C12H12F4O8Zn (01-1) (space group P-1) (a half layer of H termination above H, from the bulk band edges) was studied in hybrid DFT (HSE06), where its electron affinity equals 2.29 eV.
Within hybrid DFT (HSE06), CsSnI3 (110) (space group P4/mbm) (a half layer of Sn2I2 termination above I, from the bulk band edges) is found to have an electron affinity of 3.75 eV.